[r2SCAN+rVV10 shifted to the HSE06 gap] Cu₆Br₅Cl [P3m1]: long-wavelength index of refraction = 2.10, high-frequency dielectric constant ε_∞ = 4.42, optical constant n at 589 nm = 2.18, Δn (long-wavelength limit) = 0.057, birefringence at 589 nm = 0.078, direct absorption edge (α = 1 μm⁻¹) = 2.68 eV
[r2SCAN meta-GGA] Sn₂La₃Ca [Ibam]: Ca–Sn nearest-neighbor distance = 3.34 Å, La–Sn nearest-neighbor distance = 3.34 Å, closest La–La contact distance = 3.36 Å
[r2SCAN meta-GGA] Rh₅ZrAs [P4/mmm]: bare intraband plasma frequency ħω_p = 4.71 eV, unscreened plasma energy (minimum over polarisation directions) = 4.51 eV, ħω of the lowest plasmon = 21.48 eV, solar absorptivity of the opaque material = 40 %, luminous transmittance of a 10 nm thick film = 18 %, spectral width of the hyperbolic regime = 0.00 eV
[r2SCAN meta-GGA] Mn₃Cr₃B₄ [Amm2]: d ln μ/d ln V of the magnetic moment μ = 2.42, bulk modulus = 229 GPa